formula, space group, case, theory, remark, result
L12 TiPt3, Pm-3m, -, PBEsol+DMFT, -, maximum long-time d-shell magnetic moment in the paramagnetic phase 0.103 Bohr magnetons; maximum short-time (τ = 0) d-shell moment 1.554 Bohr magnetons; mass enhancement m*/m 1.087
Ba2FeRuO6, Fm-3m, -, DFT-HSE06, -, formation energy per atom -2.04 eV/atom
SrNiRuGe2, I-4m2, -, DFT-PBEsol, -, formation energy per atom -0.52 eV/atom
YPtGe2, Cmcm, -, vdW-DF-cx, -, theoretical band gap Eg 0.00 eV
Sc2NiRuGa2, Pmma, superlattice with a 2 + 2 repeat, DFT-r2SCAN, -, V/N 15.7 Å3/atom
RuSiTe4, Pca21, superlattice with a 2 + 2 repeat, DFT-r2SCAN, -, electronic DOS in a window of about ±0.4 eV centered on the Fermi energy 0.348 states/eV per atom
Mn2Cu5Ni5, Pmm2, superlattice with a 1 + 1 repeat, DFT-PBEsol, not the ground state, total magnetic moment per atom 0.72 μB/atom
U2CuNiP4, P-4m2, superlattice with a 1 + 1 repeat, PET-OMat-S (machine-learned potential), -, modulus of rigidity (Hill average) 73.64 GPa; modulus of elasticity (Hill average) 185.6 GPa; highest Γ-point phonon frequency of the simulation cell 353.6 cm^-1; ν (Hill average) 0.261; aggregate compressional wave velocity VP 4.950 km s⁻¹; polycrystalline transverse sound velocity 2.817 km s⁻¹
Li2AgAuP4, P1, 1 + 1 superlattice, DFT-r2SCAN, doubtful: it includes the strain energy of another functional's geometry, formation energy per atom -0.33 eV/atom
Li2MnBr2Cl2, Cmmm, 1 + 1 superlattice, DFT-PBEsol, -, average distance from Cl to its 4 nearest neighbors 2.537 Å
NbNiPt, Pmmn, superlattice with a 2 + 2 repeat, DFT-PBEsol, -, formation energy per atom -0.50 eV/atom
L10 VPt, -, -, SCAN+rVV10, doubtful: it includes the strain energy of another functional's geometry, formation energy per atom -0.82 eV/atom